At the the learned potential PET-OMat (on structures that it relaxed and DFT didn't) level, Na4Mn3O8 (F222, #22) (ion: Na, by: vacancy) shows a Na vacancy migration barrier from a machine-learned potential of 1.15 eV.